DFT results

Formula	Symmetry	Functional	Result
KGa2Te6Cl9	P1	r2SCAN	r2SCAN electronic dielectric constant 4.09
IrCuSi2	P-3m1	r2SCAN	ΔEf -0.4 eV atom⁻¹
KNiSb	Cmcm	r2SCAN	ρ 4.62 g/cc; E_hull (compound itself excluded from the hull) 154 meV/atom; E_coh 2.92 eV atom⁻¹; electronic density of states at the Fermi level N(EF) 0.33 per eV per atom
Ba5C2F2	C2/m	r2SCAN	ρ 3.82 g/cc; E_coh 4.44 eV atom⁻¹; electronic density of states at the Fermi level N(EF) 0.41 per eV per atom
Sc2GeS5	C2/m	r²SCAN+rVV10	ρ 3.08 g/cc; E_hull (compound itself excluded from the hull) 21 meV/atom; E_coh 5.00 eV atom⁻¹
KCrTeSe	F-43m	r²SCAN+rVV10	calculated VBM–CBM gap 0.5 eV
monoclinic Sr2MnMoO6	-	r2SCAN	bulk modulus B0 135 GPa
Zn2ScNbN4	Pm	r2SCAN	total magnetic moment per atom 0.0 μB per atom